First-principles data

Compound & Space group & Theory & Result \\
\hline
Y2Pd3Ge5 & Ibam & DFT (r2SCAN) & interband contribution to ε$_2$ at 3 eV 13; interband contribution to ε$_2$ at 5 eV 7.6 \\
YSe$_2$S & Cmcm & r2SCAN+rVV10 & interband contribution to ε$_2$ at 3 eV 2.8; interband contribution to ε$_2$ at 5 eV 7.7 \\
cubic Laves phase HfNi$_2$ & - & DFT (r2SCAN) & interband contribution to ε$_2$ at 3 eV 15; interband contribution to ε$_2$ at 5 eV 9.6 \\
Y$_5$PS$_4$ & I4/m & DFT (r2SCAN) & interband contribution to ε$_2$ at 3 eV 1.6; interband contribution to ε$_2$ at 5 eV 4.9 \\
LaPdPt$_2$Si$_2$ & P-3m1 & DFT (r2SCAN) & interband contribution to ε$_2$ at 3 eV 9.0; interband contribution to ε$_2$ at 5 eV 9.7 \\
HfFe$_3$Ge$_2$ & P6$_3$/mmc & DFT (r2SCAN) & interband contribution to ε$_2$ at 3 eV 12; interband contribution to ε$_2$ at 5 eV 11 \\
CaAg6Ge2 & P4/mmm & DFT (r2SCAN) & interband contribution to ε$_2$ at 0.5 eV 49; interband contribution to ε$_2$ at 0.75 eV 39; interband contribution to ε$_2$ at 1 eV 28; interband contribution to ε$_2$ at 1.25 eV 24; interband contribution to ε$_2$ at 1.5 eV 20; interband contribution to ε$_2$ at 2 eV 14 \\
Sr$_2$Cu$_3$AgSb$_4$ & P-4m2 & DFT (r2SCAN) & interband contribution to ε$_2$ at 3 eV 17; interband contribution to ε$_2$ at 5 eV 7.0 \\
BaAg$_5$Sn$_2$ & Immm & DFT (r2SCAN) & interband contribution to ε$_2$ at 0.5 eV 59; interband contribution to ε$_2$ at 0.75 eV 26; interband contribution to ε$_2$ at 1 eV 19; interband contribution to ε$_2$ at 1.25 eV 20; interband contribution to ε$_2$ at 1.5 eV 20; interband contribution to ε$_2$ at 2 eV 15 \\
LaTiRh & P4/nmm & DFT (r2SCAN) & interband contribution to ε$_2$ at 0.5 eV 42; interband contribution to ε$_2$ at 0.75 eV 21; interband contribution to ε$_2$ at 1 eV 21; interband contribution to ε$_2$ at 1.25 eV 30; interband contribution to ε$_2$ at 1.5 eV 23; interband contribution to ε$_2$ at 2 eV 17 \\
Zr2TiPt9 & P4/mmm & DFT (r2SCAN) & interband contribution to ε$_2$ at 0.5 eV 16; interband contribution to ε$_2$ at 0.75 eV 13; interband contribution to ε$_2$ at 1 eV 20; interband contribution to ε$_2$ at 1.25 eV 29; interband contribution to ε$_2$ at 1.5 eV 30; interband contribution to ε$_2$ at 2 eV 37 \\
Zr$_3$C$_2$As & P6$_3$/mmc & DFT (r2SCAN) & interband contribution to ε$_2$ at 0.5 eV 16; interband contribution to ε$_2$ at 0.75 eV 9.7; interband contribution to ε$_2$ at 1 eV 11; interband contribution to ε$_2$ at 1.25 eV 13; interband contribution to ε$_2$ at 1.5 eV 17; interband contribution to ε$_2$ at 2 eV 27 \\
MgCu2-type BaPt$_2$ & - & DFT (r2SCAN) & interband contribution to ε$_2$ at 3 eV 8.8; interband contribution to ε$_2$ at 5 eV 8.1 \\
YRh$_3$Si$_2$ & P6/mmm & DFT (r2SCAN) & interband contribution to ε$_2$ at 0.5 eV 36; interband contribution to ε$_2$ at 0.75 eV 39; interband contribution to ε$_2$ at 1 eV 35; interband contribution to ε$_2$ at 1.25 eV 22; interband contribution to ε$_2$ at 1.5 eV 18; interband contribution to ε$_2$ at 2 eV 18 \\
Ca$_2$Cu$_9$Zn$_3$ & C222 & DFT (r2SCAN) & interband contribution to ε$_2$ at 0.5 eV 72; interband contribution to ε$_2$ at 0.75 eV 60; interband contribution to ε$_2$ at 1 eV 45; interband contribution to ε$_2$ at 1.25 eV 31; interband contribution to ε$_2$ at 1.5 eV 27; interband contribution to ε$_2$ at 2 eV 10 \\
CaAg$_2$Zn$_9$ & R-3m & DFT (r2SCAN) & interband contribution to ε$_2$ at 3 eV 16; interband contribution to ε$_2$ at 5 eV 3.7 \\
Pt6In2H & Fm-3m & DFT (r2SCAN) & interband contribution to ε$_2$ at 3 eV 13; interband contribution to ε$_2$ at 5 eV 6.2 \\
Yb$_2$C$_3$ & I-43d & DFT (r2SCAN) & interband contribution to ε$_2$ at 0.5 eV 49; interband contribution to ε$_2$ at 0.75 eV 38; interband contribution to ε$_2$ at 1 eV 26; interband contribution to ε$_2$ at 1.25 eV 17; interband contribution to ε$_2$ at 1.5 eV 14; interband contribution to ε$_2$ at 2 eV 12 \\
Zr$_2$Ag & C2/m & DFT (r2SCAN) & interband contribution to ε$_2$ at 3 eV 15; interband contribution to ε$_2$ at 5 eV 6.5 \\
La2Pd3Al & P63/mmc & DFT (r2SCAN) & interband contribution to ε$_2$ at 0.5 eV 92; interband contribution to ε$_2$ at 0.75 eV 61; interband contribution to ε$_2$ at 1 eV 35; interband contribution to ε$_2$ at 1.25 eV 29; interband contribution to ε$_2$ at 1.5 eV 32; interband contribution to ε$_2$ at 2 eV 21 \\
BaPt2As2 & P21/m & DFT (r2SCAN) & interband contribution to ε$_2$ at 0.5 eV 47; interband contribution to ε$_2$ at 0.75 eV 22; interband contribution to ε$_2$ at 1 eV 23; interband contribution to ε$_2$ at 1.25 eV 24; interband contribution to ε$_2$ at 1.5 eV 16; interband contribution to ε$_2$ at 2 eV 10 \\
TiTe3 & P21/m & r2SCAN+rVV10 & interband contribution to ε$_2$ at 3 eV 18; interband contribution to ε$_2$ at 5 eV 5.2 \\
Sr$_2$RhIr$_3$Ge$_4$ & P-4m2 & DFT (r2SCAN) & interband contribution to ε$_2$ at 3 eV 8.1; interband contribution to ε$_2$ at 5 eV 5.3 \\
Lu3Pd2Ga9 & Immm & DFT (r2SCAN) & interband contribution to ε$_2$ at 3 eV 18; interband contribution to ε$_2$ at 5 eV 8.5 \\
IrIn$_6$Bi$_2$ & Amm2 & r2SCAN+rVV10 & interband contribution to ε$_2$ at 0.5 eV 82; interband contribution to ε$_2$ at 0.75 eV 56; interband contribution to ε$_2$ at 1 eV 54; interband contribution to ε$_2$ at 1.25 eV 50; interband contribution to ε$_2$ at 1.5 eV 46; interband contribution to ε$_2$ at 2 eV 31 \\
Gd3Ni2 & C2/m & DFT (r2SCAN) & interband contribution to ε$_2$ at 3 eV 12; interband contribution to ε$_2$ at 5 eV 5.4 \\
TaVCrRu & F-43m & DFT (r2SCAN) & interband contribution to ε$_2$ at 0.5 eV 58; interband contribution to ε$_2$ at 0.75 eV 51; interband contribution to ε$_2$ at 1 eV 47; interband contribution to ε$_2$ at 1.25 eV 84; interband contribution to ε$_2$ at 1.5 eV 65; interband contribution to ε$_2$ at 2 eV 34 \\
Co$_3$Pt & Pmm2 & DFT (r2SCAN) & interband contribution to ε$_2$ at 3 eV 14; interband contribution to ε$_2$ at 5 eV 6.4 \\
Re$_6$IrPd & P-6m2 & DFT (r2SCAN) & interband contribution to ε$_2$ at 3 eV 35; interband contribution to ε$_2$ at 5 eV 18 \\
Sc$_2$Hf$_3$N$_4$ & P-3m1 & DFT (r2SCAN) & interband contribution to ε$_2$ at 3 eV 4.6; interband contribution to ε$_2$ at 5 eV 6.0 \\
La$_3$Ni$_2$Sn$_2$ & Immm & DFT (r2SCAN) & interband contribution to ε$_2$ at 3 eV 11; interband contribution to ε$_2$ at 5 eV 7.3 \\
HfZr4N & C2/c & DFT (r2SCAN) & interband contribution to ε$_2$ at 0.5 eV 57; interband contribution to ε$_2$ at 0.75 eV 49; interband contribution to ε$_2$ at 1 eV 38; interband contribution to ε$_2$ at 1.25 eV 29; interband contribution to ε$_2$ at 1.5 eV 27; interband contribution to ε$_2$ at 2 eV 24 \\